Calculated properties

crystal	space group	system	theory	remark	result
gaseous Pt(acnac)2	-	acnac: 4-methylamino-3-penten-2-onato	PBE0-D3(BJ)	-	Pt-N internuclear separation (center-ligand) 2.024 Å; Pt-O internuclear separation (center-ligand) 1.983 Å; central Pt atomic charge from intrinsic atomic orbitals 0.76 e; net Bader charge on the Pt center 0.89 e
bare (0001)-oriented ruthenium surface	-	Si atom (in Cl2Si; bonded to 2 Cl, and to 3 Ru of the surface) of reacted SiHCl3 (split into Cl2Si (on Ru), H (on Ru) and Cl (on Ru)), adsorption density 0.99 nm⁻²	r2SCAN ΔSCF on r2SCAN+rVV10 geometries	not checked against measurements; other products may be lower	shift in silicon 2p3/2 binding energy, after addition of the substrate's work function before adsorption, from that of silicon bonded to H and 3 Cl in SiHCl3 vapour -4.36 eV; initial-state part of the Si 2p3/2 shift (relative to Si bonded to H and 3 Cl in gaseous SiHCl3, after adding the adsorbate-free surface's work function) -0.93 eV; final-state (screening) part of the Si 2p3/2 shift (relative to Si bonded to H and 3 Cl in gaseous SiHCl3, after adding the adsorbate-free surface's work function) -3.43 eV
PdAl (110) surface	P2_13, cubic	outer planes as cut: Pd/AlPd/Al/Al at depths of 0.0/0.7/1.4/1.8 Å	RPBE//rev-vdW-DF2	not checked against measurements	WF 4.40 eV
Al	Fm-3m, cubic	(111) cleavage with H occupying interstitial sites on the fracture plane, H coverage of the plane 14.52 atoms nm⁻² or 1 per primitive 1×1 cell, no net cell charge, cleavage through a 2.30 Å interlayer gap	PBEsol on rescaled r2SCAN geometries	not checked against measurements; the guests by themselves already part the crystal	relaxed work of separation W_sep (both surfaces combined) 1.06 J/m2
α-Al2O3	R-3c	Cr on Al's site, net spin 1 μB at charge +2 and 2 μB at charge +1	HISS + one-dimensional multiphonon theory with HSE06 coupling	such values missed their lab check badly, and real capture can be far faster	direct multiphonon hole capture cross-section at 300 K, charge state +1 1.6e-22 cm²
Si	-	defect pair of a substitutional As impurity and a substitutional Zn impurity (As_Si–Zn_Si), charge 0, spin 1/2, about Cs symmetry, nucleus: Zn with 3 Si at 2.34 to 2.42 Å and 1 As at 2.45 Å, part of the defect, 2.41 Å from the atom with the most spin	DFT-HSE06	the isotropic part lacks core polarization	⁶⁷Zn Fermi contact parameter a -21.0 MHz; ⁶⁷Zn anisotropic hyperfine constant b (A∥ = a + 2b) 10.8 MHz
4H-SiC(0001), with one H on each top Si atom	-	etch step (*C)2SiF2 + HF(g) + H2O(g) → (*C)SiF3 + *CH + H2O(g) (HF breaking the Si-C back bond, with H2O as the proton's relay; once the site has reacted with 1 HF), 0.98 nm² cell	r2SCAN+rVV10	not checked against measurements; on the hexagonally stacked one of this polytype's two terraces	energy change on co-adsorbing the two unreacted molecules (negative means bound) -0.76 eV
Re substituting for S in free-standing monolayer 2H-MoS2	-	-	r2SCAN+rVV10	a lower bound, as the guest's own compounds aren't counted; not checked against measurements	Mo-rich formation energy for charge state q = 0, with rhenium supplied from its hcp metal 4.83 eV; S-rich formation energy for charge state q = 0, with rhenium supplied from its hcp metal 6.22 eV
monoclinic ZrO2	-	substitutional Cr on the Zr site (Cr_Zr), total magnetic moment 1 μB for q = +1 and 2 μB for q = 0	DFT-HSE06	-	(0/+) defect level above the top of the valence band 0.92 eV; (0/+) defect level below the bottom of the conduction band 4.37 eV
gaseous GeCl2(OEt)	-	name: dichloro(ethoxo)germanium	ωB97X-D3(BJ)	-	Hirshfeld charge q(Ge) 0.42 e; minimum Hirshfeld charge on a single Cl atom -0.15 e; Hirshfeld charge of the most positive chlorine atom -0.14 e; Hirshfeld charge of the OEt ligand -0.14 e; Hirshfeld spin density on Ge 0.58; Hirshfeld spin density on each chlorine atom 0.14
Σ51 (117)[1-10] symmetric tilt grain boundary in bcc W	-	-	DFT-r2SCAN	not checked against measurements	work of separation W_sep to relaxed, clean crystal surfaces 5.66 J/m2; bulk work of separation W_sep for the same planes as the GB 8.36 J/m2
a-InGaZnO (In:Ga:Zn = 10:1:1)	-	In atom (neighbours O at 2.03, 2.09, 2.09 and 2.24 Å; nearest metal In at 3.15 Å; 2.23 Å from the defect) at an O vacancy (charge +1; the missing O was bonded to 3 In and 1 Zn; nearest metals In at 2.2 Å, In at 2.2 Å, Zn at 2.7 Å, In at 2.8 Å and Zn at 3.7 Å)	HSE06 on r2SCAN geometries	not checked against measurements; a learned potential made the glass; this method's Ga and In couplings were 30 to 70% too small in two measured radicals; the isotropic part lacks core polarization; this form is never the stable one in HSE06	¹¹⁵In isotropic hyperfine coupling constant 290 MHz; principal value of A(¹¹⁵In) with the smallest magnitude 269 MHz; principal ¹¹⁵In hyperfine coupling constant of intermediate magnitude 270 MHz; ¹¹⁵In hyperfine coupling tensor principal component (largest in magnitude) 330 MHz